A sheet of MgCdI4 was studied in PBE0, where its electron affinity χ equals 3.2 eV. A free-standing 2D crystal of ordered MoSe0.5Te1.5 was studied in MS2 (remark: doubtful), where its electron affinity χ equals 4.1 eV. Within HSEsol, a free-standing 2D crystal of GeSb2Te4 (GST124) (remark: doubtful) is found to have an electron affinity χ of 4.9 eV. A free-standing 2D crystal of ThTe2I2 was studied in r²SCAN+D3(BJ), where its electron affinity χ equals 4.0 eV. Within HSE03, a free-standing 2D crystal of LuTaS2Se2 (remark: doubtful) is found to have an electron affinity χ of 6.1 eV. Within optB88-vdW, a sheet of GeBi2Te4 (+1.6% biaxial strain in its plane) (remark: doubtful) is found to have an electron affinity χ of 5.3 eV. Within DFT-PBEsol, a free-standing 2D crystal of GeSb2SeTe3 (uniaxially strained by -1% along a shortest lattice vector) (remark: doubtful) is found to have an electron affinity χ of 5.2 eV. Within DFT (r2SCAN), a sheet of BiGe2SbS5 (+1.5% biaxial strain in its plane) (remark: doubtful) is found to have an electron affinity χ of 5.1 eV.